Computed values

Within r2SCAN+rVV10, Ti-doped tetragonal HfO₂ (P42/nmc) with 12.5% of the cation sites substituted (epitaxially strained to the (001) plane of the polar phase at +2% biaxial strain, in its own lowest-energy orientation, single Hf₂₈Ti₄O₆₄ SQS) (remark: this method missed its lab check; the tetragonal cell is distorted, and is tetragonal only on average) is found to have a mean static permittivity (at fixed strain) of 33.5, a static permittivity normal to the film (at fixed strain, with its fourfold axis in the film's plane) of 38.1, a lowest principal static permittivity (at fixed strain) of 18.4, a middle principal static permittivity (at fixed strain) of 37.8 and a highest principal static permittivity (at fixed strain) of 44.4.

gaseous AsBr2 (name: arsenic dibromide) was studied in ωB97X-D3(BJ), where its zero-point energy equals 0.046 eV.

The reaction N (adatom) + Si (top layer) → N (top layer) + Si (adatom) (an adatom's exchange into the top layer) on clean Si(001)-(2×1) surface (2.36 nm² surface cell) was studied in transition-state theory on HSE06-D3(BJ)//r2SCAN+rVV10 (remark: not checked against measurements; a bare dimer is flat rather than buckled in some state; its electronic state is in doubt), where its log10 of the rate constant of crossing the barrier in s⁻¹ (400 °C) equals 5.0, its log10 of the rate constant of crossing the barrier in s⁻¹ (600 °C) equals 6.8, its log10 of the rate constant of crossing the barrier in s⁻¹ (800 °C) equals 8.0 and its log10 of the rate constant of crossing the barrier in s⁻¹ (1000 °C) equals 8.8.

Within HSE06, the phosphorus–carbon complex (P_Si–Cᵢ) in 4H-SiC (4H polytype, charge +1, spin 1, on the hexagonal site of Si, about Cs symmetry, nucleus: C with 4 Si at 1.84 to 1.90 Å, 3.67 Å from the atom with the most spin, mean of 2 alike) is found to have a principal ¹³C hyperfine value (smallest in size) of 12.1 MHz, a principal ¹³C hyperfine value (middle in size) of 12.1 MHz, a principal ¹³C hyperfine value (largest in size) of 17.1 MHz and a core-polarization part of the isotropic ¹³C hyperfine coupling of -1.20 MHz.

In segregant at the N-terminated Cu(111)/TiN(111) coincidence interface (one impurity atom per 0.66 nm², near-coincidence match of 4:3 surface cells, in-plane rotation 30°, misfit accommodated by straining TiN -2.4% and -2.4%) was studied in r2SCAN (remark: this method missed its lab check; an idealized interface, with no sites tried inside the TiN), where its Rice-Wang change in the work of separation per solute atom (negative if embrittling) (solute on the TiN fracture surface) equals -1.91 eV and its change in the work of separation per area (solute on the TiN fracture surface) equals -0.46 J/m².

Within PBEsol ΔSCF on r2SCAN+rVV10 geometries, an N atom (in C2H6N; bonded to 2 C, and to 2 Ru of the surface) of the adsorbed product of the step SiMe3(NMe2) → SiMe3* + NMe2* on Ru(0001), with a quarter layer of O in hcp hollows (2×2) (coverage 0.99 per nm²) (remark: its lab check passed, but had no case like this; the product may have lower forms) is found to have a core-level N 1s binding energy (from the Fermi level, calibrated to one measured line) of 398.65 eV.

the reaction CHNH2* → CHNH* + H* on Si-terminated tetragonal WSi2(112) was studied in r2SCAN+rVV10//rev-vdW-DF2 (remark: not checked against measurements; the surface itself rearranges), where its reaction energy (each species adsorbed separately) equals -0.41 eV.

a (001) superlattice of perovskite SrTiO3 and CaZrO3 (1 and 1 cation planes in turn, stress-free, space group Pc, pseudocubic axes a ≤ b) was studied in r2SCAN+rVV10 (remark: not checked against measurements; omits the quantum motion that keeps real SrTiO3 non-polar), where its mean polar displacement of Ti along a equals 0.120 Å, its mean polar displacement of Ti along b equals 0.120 Å and its mean polar displacement of Ti along c equals 0.085 Å.

Within ωB97M-V//ωB97X-D3(BJ), the gas-phase dissociation SiCl2(NCMe)⁻ (in loosely held pieces) → SiCl(NCMe)⁻ + Cl (NCMe: acetonitrile) (remark: not checked against measurements) is found to have a dissociation energy at 0 K of 3.87 eV.

the gas-phase dissociative electron attachment e⁻ + InMe2(vinyl) → InMe(vinyl) + CH3⁻ was studied in ωB97M-V//ωB97X-D3(BJ) (remark: not checked against measurements), where its thermochemical threshold energy at 0 K equals 2.70 eV.

Within rev-vdW-DF2//r2SCAN+rVV10, the reaction Cl(g) → Cl(surface) on clean Cu(100) surface after uptake of 3.9 Cl atoms/nm² (1.01 nm² surface cell) (remark: r2SCAN+rVV10 missed its lab check) is found to have a mean reaction energy (from zero up to this coverage) of -3.51 eV.

Within r2SCAN-D4/SMD//B3LYP-D4 with 12 explicit outer waters, the conversion of [MoO₂(O₂)₂]²⁻ and H₂O₂ to [MoO(O₂)₃]²⁻ and H₂O in the aqueous phase (ligand, in any protonation state: peroxide) (remark: not checked against measurements, and ωB97M-V/SMD's mean absolute error on binding constants is 1.8 log units) is found to have a log10 of the equilibrium constant at 25 °C of 2.0.